DFT results

revPBE predicts that the (001) surface of rock-salt HfN [Fm-3m] (11.3 Å film) has a density of states within about 0.2 eV of the Fermi level of 0.325 states/eV per atom.